Formula; Symmetry; Case; Method; Remark; Result; experiment
GeSnS2Se2; P3m1; -; r²SCAN+D3(BJ); -; hole effective mass (harmonic mean over directions) 0.484 m_e; -
Sr2ZrHfO6; Pmm2; on the lattice of Sr2ZrTiO6; rSCAN; doubtful; hole effective mass (harmonic mean over directions) 1.310 m_e; -
InAl2GaO6; R3; +3% biaxial strain in the (0001) plane, other dimensions held; DFT-PBE; doubtful; hole effective mass (harmonic mean over directions) 1.893 m_e; -
InGaAl2S6; P-3m1; -; DFT-PBEsol; -; "hole effective mass (harmonic mean over directions) 0.317 m_e; GH 30.90 GPa; E_VRH 82.71 GPa; second-order elastic constant C11 120.6 GPa; second-order elastic constant C12 90.64 GPa"; -
Rb3GaP2; C2/c; -; DFT-PBE; -; hole effective mass (harmonic mean over directions) 1.849 m_e; -
ZrOS; P-4m2; -; DFT-PBE; doubtful: it relaxed to a cell whose proportions differ from the given one's by over 8%; hole effective mass (harmonic mean over directions) 0.927 m_e; -
SnSi4C5; P3m1; uniaxial strain ∥ [11-20]: +4.5%; PBE+D3(BJ); -; "hole effective mass (harmonic mean over directions) 0.606 m_e; E_strained − E_unstrained 26.40 meV per atom; axial stress under uniaxial loading (tensile positive) 15.96 GPa"; -
BaAg2S2; P-3m1; -; DFT-PBE; -; hole effective mass (harmonic mean over directions) 0.352 m_e; -
SnGeO4; P321; -; DFT-PBEsol; -; hole effective mass (harmonic mean over directions) 1.658 m_e; -
Sr2InVO6; Fm-3m; strained +0.75% in shear between [110] and [001]; PW91; -; hole effective mass (harmonic mean over directions) 1.233 m_e; -
Cu2GaAlTe4; I-4; -; DFT-PBE; -; hole effective mass (harmonic mean over directions) 0.157 m_e; -
WTeMoO9; P2/m; -; revTPSS; doubtful: the gap is so narrow that the bands may be inverted; hole effective mass (harmonic mean over directions) 1.731 m_e; -
RbVBr3; P63/mmc; -; DFT-PBE; doubtful; hole effective mass (harmonic mean over directions) 2.765 m_e; -
Pb2ZrSnO6; P4/mmm; -; DFT-PBE; doubtful; hole effective mass (harmonic mean over directions) 1.735 m_e; -
PbCdSSe; P3m1; uniaxial strain ∥ [11-20]: +0.5%; DFT-PBE; -; "hole effective mass (harmonic mean over directions) 0.507 m_e; E_strained − E_unstrained 0.073 meV per atom; axial stress under uniaxial loading (tensile positive) 0.232 GPa"; -
BaSrZr2O6; Amm2; -; DFT-PBE; doubtful; hole effective mass (harmonic mean over directions) 1.317 m_e; -
In2Al3As5; R3m; -; DFT (LDA); -; hole effective mass (harmonic mean over directions) 0.141 m_e; -
Be2YN2Cl; P-6m2; -; DFT-PBE; doubtful; hole effective mass (harmonic mean over directions) 1.224 m_e; -
Ge2SiN4; Pm; strained +3.6% in shear between [001] and [010]; DFT (r2SCAN); doubtful; hole effective mass (harmonic mean over directions) 6.475 m_e; -
KNiPS4; P42/mnm; +1% biaxial strain in the (001) plane; DFT (r2SCAN); doubtful; hole effective mass (harmonic mean over directions) 4.357 m_e; -
Mg5ZnO6; P31m; strained +1.5% in shear between [11-20] and [0001]; DFT-PBE; -; "hole effective mass (harmonic mean over directions) 1.142 m_e; E_strained − E_unstrained 0.449 meV per atom; τ 0.781 GPa"; -
Ba2ZrTiO6; P4/mmm; at 4 GPa; DFT-PBEsol; doubtful; hole effective mass (harmonic mean over directions) 1.157 m_e; -
PbSnO2; P4mm; -; PBE+D3; -; hole effective mass (harmonic mean over directions) 2.037 m_e; -
Pb2SbNbO6; Amm2; (001) plane strained biaxially by +2.4%, remaining dimensions unchanged; DFT (r2SCAN); -; hole effective mass (harmonic mean over directions) 0.451 m_e; -
HgAl2S4; I-4; lattice parameters set to HgGa2S4 values; DFT (r2SCAN); doubtful; hole effective mass (harmonic mean over directions) 1.594 m_e; -
silver bismuth tetraiodide (AgBiI4); Imma; strained +1.5% in shear between [100] and [001]; DFT-PBE; doubtful; hole effective mass (harmonic mean over directions) 1.286 m_e; -
lutetium(III) selenide (Lu2Se3); R-3c; -; TPSS; doubtful: the result may have an error that comes from the set-up or the analysis; hole effective mass (harmonic mean over directions) 0.323 m_e; -
titanium dioxide (TiO2); Fd-3m; -2.25% isotropic strain within the (110) plane; DFT-PBE; doubtful; hole effective mass (harmonic mean over directions) 1.224 m_e; unstrained TiO2 (anatase, I41/amd): hole mass 0.8 m_e
Sr2HgB2O6; R-3m; -3% isotropic strain within the (0001) plane; DFT-PBEsol; doubtful; hole effective mass (harmonic mean over directions) 1.159 m_e; -
MgZn4O5; C2/m; -0.5% biaxial strain in the (001) plane; DFT (r2SCAN); doubtful; hole effective mass (harmonic mean over directions) 0.886 m_e; -
InSc3O6; Cm; -; DFT-PBEsol; -; hole effective mass (harmonic mean over directions) 2.728 m_e; -
ZrSeS; P3m1; lattice parameters set to SnSeS values; DFT (r2SCAN); -; hole effective mass (harmonic mean over directions) 0.348 m_e; -